Simulation summary

Ni2Al3 (P-3m1), anti-site disordering, long-range order parameter 0.75, where 1 is ordered and 0 random by PBEsol => typical dNN(Ni–Ni) 2.57 angstrom, typical interatomic distance from nickel to the closest aluminum atom 2.37 angstrom, typical dNN(Al–Al) 2.65 angstrom
NiSi2 (Fm-3m), Ni lattice sites left vacant at random, 12.1 per 100 lattice sites, or 36% of the Ni sites by PBEsol => typical dNN(Ni–Ni) 3.69 angstrom, typical interatomic distance from nickel to the closest silicon atom 2.31 angstrom, typical dNN(Si–Si) 2.46 angstrom